Calculated properties

r2SCAN predicts that orthorhombic Al2 Nb1 W5 (space group Cmmm, no. 65) has an elastic Debye temperature θ_D of 336.3 K.

r2SCAN predicts that Ag3VS3Te (space group R3m) has an elastic Debye temperature θ_D of 160.1 K.

PBEsol gives monoclinic Ag2 Cd1 S2 (space group P21/c, no. 14) an elastic Debye temperature θ_D of 142.4 K.

r2SCAN predicts that SrLi2Pt (space group Cmcm) has an elastic Debye temperature θ_D of 206.2 K.

LDA predicts that tetragonal Ca1 Cs1 P1 (space group P4/nmm, no. 129) has an elastic Debye temperature θ_D of 204.2 K.

PBEsol predicts that monoclinic I3 Lu1 O9 (space group P21/c, no. 14) (at the lattice parameters of EuI3O9) has an elastic Debye temperature θ_D of 280.2 K.

PET-MAD-S 1.6 (machine-learned potential) gives In2Ga3P4Sb (space group Cm) an elastic Debye temperature θ_D of 323.1 K.

EAM (force field) predicts that tetragonal Ag5 Al4 (space group I4/mmm, no. 139) has an elastic Debye temperature θ_D of 267.5 K.

r2SCAN predicts that Ca3TeO6 (space group R-3) has an elastic Debye temperature θ_D of 535.3 K.

r2SCAN gives orthorhombic Pd2 Sn1 (space group Cmc21, no. 36) an elastic Debye temperature θ_D of 236.8 K.

PBEsol gives Ta5Mo3 (space group P4/mmm) (remark: doubtful: it relaxed to a cell whose proportions differ from the given one's by over 8%) an elastic Debye temperature θ_D of 272.6 K.

HSE06 predicts that orthorhombic Ag2 Ca3 Ir2 N2 Sr1 (space group Fmmm, no. 69) has an elastic Debye temperature θ_D of 304.6 K.

r2SCAN gives Zr2InTe4 (space group P2/m) an elastic Debye temperature θ_D of 176.6 K.

PBEsol gives orthorhombic Ga1 Y1 Zn4 (space group Cmmm, no. 65) an elastic Debye temperature θ_D of 345.9 K.

PBEsol predicts that V2CrMo (space group P4/mmm) has an elastic Debye temperature θ_D of 431.4 K.

PBEsol predicts that Ca2Pt2Zn (space group Immm) has an elastic Debye temperature θ_D of 255.3 K.

r2SCAN gives Pt5Cu3 (space group Cmmm) an elastic Debye temperature θ_D of 278.9 K.

r2SCAN gives monoclinic As1 Sc4 Sn1 Te2 (space group P2/m, no. 10) an elastic Debye temperature θ_D of 325.9 K.

r2SCAN gives bridgmanite (magnesium metasilicate) (space group Pnma, no. 62) an elastic Debye temperature θ_D of 1080 K. As measured, MgSiO3 (Pnma) has a Debye temperature of 1090 K (perovskite, from elastic constants, low-temperature value, sound velocities).

rev-vdW-DF2 gives HfSnS2Te2 (space group Imma) an elastic Debye temperature θ_D of 184.6 K.

PBEsol gives Sc2SbBi (space group R-3m) an elastic Debye temperature θ_D of 251.4 K.

HSE06 predicts that orthorhombic B4 Mo3 (space group Immm, no. 71) has an elastic Debye temperature θ_D of 775.3 K.

r2SCAN gives LaRuPbSi (space group P21/m) an elastic Debye temperature θ_D of 278.4 K.

HSE06 gives TaHg3 (space group P-6m2) (on the lattice of TaAu3) an elastic Debye temperature θ_D of 243.3 K.

HSE06 predicts that tetragonal B1 Cd1 Li1 N2 (space group I-4m2, no. 119) has an elastic Debye temperature θ_D of 337.3 K.

PBEsol predicts that orthorhombic Ir1 Nb1 (space group Pnma, no. 62) has an elastic Debye temperature θ_D of 252.3 K.

HISS predicts that tetragonal Ni1 Pt2 Zr1 (space group I4/mmm, no. 139) has an elastic Debye temperature θ_D of 349.4 K.

r2SCAN predicts that rhombohedral Lu1 Mg2 O6 Sb1 (space group R3, no. 146) (at the lattice parameters of Mg2ScSbO6) has an elastic Debye temperature θ_D of 561.3 K.

PBEsol gives L10 VIr (space group P4/mmm, no. 123) an elastic Debye temperature θ_D of 418.4 K.

HSE06 predicts that monoclinic Ag1 Ni3 Sb1 Sn2 (space group Cm, no. 8) has an elastic Debye temperature θ_D of 273.1 K.

HISS predicts that trigonal Ir1 Li1 S2 (space group P-3m1, no. 164) has an elastic Debye temperature θ_D of 348.0 K.

r2SCAN gives monoclinic cobalt disilicide (space group C2/m, no. 12) (at the lattice parameters of CoGe2) an elastic Debye temperature θ_D of 452.8 K. Experimentally, unstrained CoSi2 (Fm-3m) has a Debye temperature of 520 K (calorimetric, low-temperature specific heat).